DFT results

According to r2SCAN, F trapped at a vacancy in Os (P63/mmc) (F next to 3 Os) has a shortest F-Os interatomic distance of 2.15 Å and a d(F–V_Os) with the vacancy at the nearest ideal Os site of 0.80 Å. At the HSE06-D3(BJ)//r2SCAN+rVV10 level, the reaction O-H* + Si2Cl6 → O-Si(SiCl3)Cl2* + HCl (first ligand exchange; SiCl3 = trichlorosilyl) on GaAs(110) with Ga-OH and As-H surface groups, one on each top Ga and As atom (lateral cell area of 1.35 nm²) (remark: r2SCAN+rVV10 missed its lab check on barriers; a lower path may exist) shows a ΔE‡ (from the adsorbed state) of 0.18 eV, a TS energy vs. separated reactants of -0.58 eV, an activation energy of the reverse reaction starting from the adsorbed products of 0.69 eV and an effective energy barrier including the desorption step (largest climb from any state to any later state) of 0.23 eV. According to r2SCAN+rVV10, a single Hf adatom on bare CoSi2(111), ending in a Si-Co-Si trilayer has a minimum adatom–Si distance in the ground-state adsorption geometry of 2.56 Å, a Δz from the clean surface's topmost atom, at the most stable binding site of 1.06 Å, a Bader charge at the most stable site of 1.46 e and an absolute value of the Hirshfeld-projected spin moment on the adatom, most stable site of 0.00 μB. According to r2SCAN on r2SCAN+rVV10 geometries, an O atom (bonded to H and C; donating an H bond to O) of intact adsorbed HCOOH on hydroxyl-terminated monoclinic HfO₂ (-111) (terminal OH: 2.3 nm⁻², bridging OH: 2.3 nm⁻², H₂O: 2.3 nm⁻²) (θ = 0.76 nm⁻²) (remark: at best metastable, as a reacted form is lower) has a ground-state partial charge on O from Bader analysis of -1.23 e, a Bader charge on O in the core-hole state, including the charge of the hole of -0.70 e and a Bader electrons gained by the adsorbate upon core-hole creation (overestimates the charge transfer) of 0.22. At the HISS level, a Ga vacancy near the interface of SiO2 on the polar faces of Al0.25Ga0.75N (0.8 Å into the Al0.25Ga0.75N from interface 1, the metal face, (0001), of Al0.25Ga0.75N against SiO2, at a site bonded to 3 N + 1 O) (remark: one site in one model; the defect moves or rebonds away from this site; includes a wider rearrangement of the stack; not converged with the cell's size; the same calculation in HSE06 missed its lab check) shows a thermodynamic charge transition level ε(+4/+3) referenced to the Al₀.₂₅Ga₀.₇₅N valence band maximum of 0.17 eV and a thermodynamic charge transition level ε(+3/+2) referenced to the Al₀.₂₅Ga₀.₇₅N valence band maximum of 2.00 eV. According to ωB97M-V//r2SCAN+rVV10, the reaction Mg* + 2 F* + Hacnac(g) → Mg vacancy + MgF(acnac)(g) + HF(g) (acnac = 4-iminopent-2-en-2-olate) at a top Mg atom (originally bonded to 5 F) on MgF₂(110) (A = 1.58 nm² per surface cell) (remark: r2SCAN+rVV10 missed its lab check on which materials etch) has a ΔE_overall per atom removed of 5.31 eV. According to PBEsol, the band of the Ge-Si stretch of Si bonded to three Cl and Ge (mixed with the symmetric Si-Cl stretch of Cl bonded to Si; skeletal bend at Si bonded to three Cl and Ge; one mode per cell) at the reacting site after the step SiCl2(g) + Cl* → SiCl3* (at a surface Ge atom next to Ge) on Cl-covered Si(001)-2×1 (2.4 nm² cell) (remark: the product may have lower forms) has an average length of the stretching bonds of 2.395 Å. At the one-shot HSE06 on r2SCAN+rVV10 orbitals and geometries level, a freestanding Hf₀.₅Zr₀.₅O₂ membrane with (112) faces and 8 cation layers, derived from the tetragonal P42/nmc polymorph (Miller indices referred to a 3.6 × 3.6 × 5.2 Å cell, alternating Hf and Zr planes, 3 HF adsorbed per 37 Å² cell on each surface) (remark: not checked against measurements; it may have no barrier to the lower form; sensitive to the arrangement of H; only metastable; the k-mesh can miss a band edge) shows a mean electron affinity of the two faces of 1.77 eV. At the r2SCAN level, an O atom (bonded to 1 In, 2 Ga and 1 Zn; to 1 In, 1 Ga and 1 Zn without the defect; 1.77 Å from the defect) at an O vacancy (charge +2; the missing O was bonded to 1 In and 2 Ga; nearest metals Ga at 1.7 Å, Ga at 2.2 Å, In at 2.3 Å, Zn at 3.1 Å and In at 3.3 Å) in In-Ga-Zn oxide (amorphous, 2:1:1 metal atomic ratio) (remark: not checked against measurements; a learned potential made the glass; includes a lasting rearrangement of the glass; without the cell's charged background, about 0.2 eV higher per unit of positive charge; with the core hole its sign may differ) shows an O 1s XPS binding energy shift (initial-state approximation) referenced to the mean of all O sites in the defect-free film of 0.43 eV and an initial-state O 1s core-level shift (CLS) from the same atom's binding energy in the pristine structure of 0.76 eV. At the ωB97X-D3(BJ) level, the transition state for conversion of Ga(C₂H₅)(CH₃O)₂ and CH₃OH into Ga(CH₃O)₃ and C₂H₆ by homogeneous vapor-phase protonolysis (singlet pathway) shows a length of the Ga-C bond being cleaved of 2.18 Å, a Ga–C Mayer BO (bond being broken) of 0.59, a length of the H-O bond being cleaved of 1.25 Å, a H–O Mayer BO (bond being broken) of 0.41, a r_Ga–O (forming bond) of 1.95 Å and a BO_Mayer(Ga–O) of the forming bond of 0.60. According to rev-vdW-DF2, Al-precovered Ir(111) (11.6 Al per nm²) with adsorbed IrCl₃ (lateral cell area: 1.03 nm²) (remark: this method missed its lab check on clean surfaces; an adsorbed state may be short-lived; it may split as it lands; the search may have missed a lower arrangement of the layer) has an E_ads (negative if bound) of -5.89 eV. According to HSE06 ΔSCF on r2SCAN+rVV10 geometries, a surface O atom (bonded to 3 In, and to Mo of the adsorbate; 0.3 Å below the adsorbate-free surface's top heavy atom) beside intact adsorbed MoO2Cl2 on pristine bixbyite-type In₂O₃(111) (θ = 0.56 nm⁻²) (remark: its lab check passed, but had no case like this; at best metastable, as a reacted form is lower) has an O 1s core-level binding energy (CLBE, from the surface's pre-adsorption vacuum level, aligned to one measured peak) of 536.01 eV and an O 1s chemical shift referenced to the substrate's own O 1s line of 1.11 eV.